First-principles data

PBEsol in Quantum ESPRESSO on r²SCAN+rVV10 geometries gives the Ru(0001)/w-GaN(0001)/Ru(0001) junction in short circuit (8 cation planes thick, hcp Ru strained to fit the film, abrupt single-domain model) (remark: the same calculation in HSE06 missed its lab check; in GaN, electron barriers came out too high and hole barriers too low) an electron barrier height for polarization directed away from the interface of 0.72 eV, an E_C − E_F at the interface that the polarisation points towards of 1.25 eV, a p-type Schottky barrier with polarisation pointing away from the interface of 1.19 eV and a hole barrier height for polarization directed toward the interface of 0.66 eV.
r2SCAN predicts that an O atom (bonded to 4 In; 2.65 Å from the defect) at interstitial H (charge +1; as a hydroxyl; nearest metals In at 2.5 Å, In at 2.7 Å, In at 2.8 Å, In at 2.8 Å and In at 2.9 Å) in amorphous In-Zn oxide (In:Zn = 5:1) (remark: not checked against measurements; a learned potential made the glass; without the cell's charged background, about 0.2 eV higher per unit of positive charge; with the core hole its sign may differ) has an initial-state O 1s core-level binding energy shift relative to the O average in the defect-free film of 0.46 eV and an initial-state chemical shift of the O 1s XPS binding energy from the same atom's defect-free value of 0.07 eV.